DFT results

r2SCAN+rVV10 predicts that the (201) facet of downeyite (SeO₂) has a surface energy per unit area of 0.4 J/m2. Boltzmann equation in r2SCAN+rVV10 predicts that Rb₃Ag₂GaS₄ [#14] has a proportion of κ_lat due to interband phonon tunnelling at 300 K (r2SCAN with vdW interactions) of 38 %, a ratio of maximum to minimum directional lattice thermal conductivity at 300 K from the Boltzmann transport equation with the r2SCAN functional of 1.20, a lattice contribution to the thermal conductivity along the least conducting axis at 300 K, calculated by solving the BTE with the r²SCAN functional of 0.40 W/mK, a mean phonon Γ/ω (r2SCAN+vdW, 300 K) of 5.0 % and an orientation-averaged phonon thermal conductivity at 300 K from r²SCAN Boltzmann transport calculations of 0.44 W/mK. DFT (r2SCAN) predicts that Zr₃CuO [#63] has a mean atomic volume of 16 A^3/atom. Boltzmann equation in PET-MAD, on a structure that the potential relaxed and DFT didn't gives MgHf₆TiCo₆NiSb₈ [#160] (temperature: 300) a relative weight of the Wigner coherence term in κ_lat at 300 K (BTE with an ML interatomic potential) of 5.53 %, a 4ph share of the total scattering rate of heat-carrying phonons at 300 K (phonon BTE with an ML potential) of 4.7 %, a phonon mean-free-path at a normalised accumulated thermal conductivity of 0.5 at 300 K (Peierls–Boltzmann equation, ML interatomic potential) of 37.8 nm, a BTE-calculated a-axis lattice thermal conductivity κ_L at T = 300 K using a machine learning potential (MLP) of 6.35 W/mK, a κ_ph,b (300 K, MLIP + BTE) of 6.35 W/mK and a lattice thermal conductivity κ_L in the c direction at 300 K from the phonon BTE with a machine learning interatomic potential of 1.83 W/mK. hybrid DFT (HSE06) gives La3AlTe6 [Cmc21] a computed E_g (direct) of 1.92 eV. r2SCAN+rVV10 predicts that ZnInNS [#31] has a mean atomic volume of 17 A^3/atom. DFT (r2SCAN) gives Sc₃NbN₄ [#194] a mean atomic volume of 11 A^3/atom. ensemble Monte Carlo (on r2SCAN's valleys corrected by HSE06) predicts that MgCdTe₂ [#160] (bands: hse06, direction: fastest, kelvin: 300, field: 100, length: 50) has an average electron transit velocity for the first 50 nm traveled in a 100 kV/cm field of 3.19 10⁷ cm/s and a MC-simulated electron mobility μ_n along the applied field of 740 cm² V⁻¹ s⁻¹. r2SCAN+rVV10 gives PbP2S6 [Fdd2] a mean atomic volume of 25 A^3/atom. Boltzmann transport at a constant relaxation time (r2SCAN's bands fitted to HSE06's, with spin-orbit coupling) predicts that PtGeTe [#29] has an n-type PF_max (600 K, τ = 10 fs) of 21.4 μW/(cm K²), an n-type PF_max (best axis, 600 K, τ = 10 fs) of 28.5 μW/(cm K²), a p-type PF_max (600 K, τ = 10 fs) of 75.5 μW/(cm K²), a doping-optimized p-type power factor along the most favorable axis at 600 K for a 10 fs scattering time of 83.2 μW/(cm K²), a thermopower of the undoped material at 600 K of 175 μV/K and an electron transport effective mass at 600 K and a carrier density of 10²¹ cm⁻³ of 0.49 m_0. Boltzmann equation in PET-MAD, on a structure that the potential relaxed and DFT didn't gives Na₂MgNbS₂F₃ [#187] (temperature: 300) an orientationally averaged κ_ph at T = 300 K from the BTE with MLIP force constants of 6.09 W/mK, a maximum directional lattice thermal conductivity κ_lat at T = 300 K (BTE with MLIP force constants) of 7.73 W/mK, a lattice thermal conductivity along the least conductive direction at 300 K (BTE, machine-learned potential) of 2.81 W/mK, a MLIP-based Boltzmann-transport lattice thermal conductivity anisotropy (highest/lowest direction) at 300 K of 2.75, an isotropic average of κ_l at 300 K in the absence of isotopic disorder (MLFF-based Boltzmann transport calculation) of 6.11 W/mK and a phonon ⟨Γ/ω⟩ at 300 K (MLIP, BTE) of 2.16 %. DFT (r2SCAN) predicts that Hg₂ZnTe₃ [#119] has a density of 7.13 g/cm3, a decomposition energy ΔE_d (compound minus competing phases) of 12 meV per atom and an atomisation energy per atom of 1.84 eV per atom. TASK gives delafossite CuScO₂ [#166] a computed difference between the minimum direct gap and the fundamental gap with the TASK functional of 0.00 eV. DFT (r2SCAN) predicts that Y₄Pt₄O₁₃ [#44] has a r2SCAN high-frequency relative permittivity of 9.88. DFT (r2SCAN) gives Na₄ZnO₃ [#9] a formation enthalpy of -1.5 eV per atom. G0W0@r2SCAN gives HgTaS₂ [#194] (start: r²SCAN) an inelastic lifetime τ of 2 eV electrons in the G0W0 approximation of 15.9 fs, a λ_IMFP of electrons at an energy of 2 eV (G0W0) of 10.3 nm, a G0W0 quasiparticle lifetime of holes 2 eV below the Fermi level of 3.8 fs, a hole IMFP at 2 eV (G0W0) of 1.2 nm and a λ_IMFP of electrons at an energy of 5 eV (G0W0) of 0.7 nm.